formula & space group & method & remark & magnetization M [Bohr magnetons per atom] \\
\hline
chromium diboride (CrB$_2$) & R$\bar{3}$m & r2SCAN & the magnetic order is undecided & 0.00 \\